Simulation summary

## Sr₂ZrNb₄O₉(1 0 0) [P4/mmm]
DFT (r2SCAN) results
γ_surf: 1.34 J m-2

## pyrite-type CdSe₂, temperature: 300
Boltzmann equation in PBEsol results
mean κ_L at 300 K (BTE, PBEsol): 1.34 W m-1 K-1
lattice thermal conductivity along the least conductive direction at 300 K (BTE, PBEsol): 1.34 W m-1 K-1
ratio of κ_ph in the most conductive direction to that in the least conductive (300 K, Boltzmann equation, PBEsol): 1.00
average phonon linewidth-to-frequency ratio at 300 K from the Boltzmann transport equation with PBEsol: 5.17 %
fraction of lattice thermal conductivity due to wave-like tunneling at 300 K from the Boltzmann transport equation with PBEsol: 16.90 %